{"formula": "surface of H3C–Si–NH–Si–H dimers at an applied strain of +1.5%", "xc": "VASP (PBE, half hole)", "core-level shift (CLS) of N 1s [eV]": -0.95, "right-atom Si 2p BE shift [eV]": 0.82}
{"formula": "PaTe", "sg": "Pm-3m, No. 221", "xc": "r2SCAN+rVV10", "formation energy from the elements [eV atom⁻¹]": -0.80}
{"formula": "InLu3Se6", "sg": "R-3, No. 148", "xc": "r2SCAN+rVV10", "theoretical density [g/cm^3]": 7.02, "formation energy with respect to competing phases [meV atom⁻¹]": 44, "energy of cohesion [eV atom⁻¹]": 4.96}
{"formula": "Rh3Ag/Ir(111) under +2% strain at 150 °C", "xc": "Our DFT code (PBE)", "centre of gravity of the d band [eV]": -1.77, "lowest energy of exchange with the subsurface layer [eV]": 0.26, "adsorption energy of CO [eV]": -2.03, "C–O stretching mode of atop-bound CO [1/cm]": 2011}